Crystal & System & Theory & Remark & ⁶⁷Zn quadrupole coupling C_Q (eQV_zz/h) [MHz] & Asymmetry parameter η of the electric field gradient tensor \\
\hline
amorphous In-Ga-Zn oxide (In:Ga:Zn = 2:1:3) & Zn atom (bonded to 4 O; 2.08 Å from the defect) at an O vacancy (charge 0; the missing O was bonded to 1 Ga and 2 Zn; nearest metals Ga at 1.4 Å, Zn at 1.5 Å, Zn at 2.1 Å, Zn at 3.1 Å and In at 3.5 Å) & r2SCAN & such values missed their lab check; a learned potential made the glass & 14.9 & 0.45 \\